Calculations on the Mn-decorated (11-22)[1-100] symmetric tilt grain boundary in hcp Ru (taking the place of ruthenium atoms, 1.06 solute atoms per square nanometre) with LDA + Landauer transport (remark: the same calculation in r2SCAN missed its lab check on pure metals' clean boundaries; the functionals differ widely on the added resistance; what a magnetic solute adds depends strongly on the functional; may not be converged) yield a specific resistance added to the clean boundary's of 0.028 fΩ m², a specific resistance of 0.418 fΩ m², a mean electron reflection probability of 41.3 % and a Landauer conductance per area of 0.9866 ×10¹⁵ S/m².

With LAK + Landauer transport, we obtain for interstitially dissolved C at the 61.9° Σ17 asymmetric boundary between (1 -5 5) and (-7 -1 1) grain faces in bcc Mo (position 3 in the MLIP stability order of 64 sites (most stable = 1), coverage of 0.71 solute atoms per nm²) (remark: the same calculation in r2SCAN missed its lab check on pure metals' clean boundaries) a specific resistance added to the clean boundary's of -0.034 fΩ m², a specific resistance of 0.991 fΩ m², a mean electron reflection probability (incident from the (1 -5 5) grain) of 52.2 %, a mean electron reflection probability (incident from the (-7 -1 1) grain) of 54.9 % and a Landauer conductance per area of 0.5405 ×10¹⁵ S/m².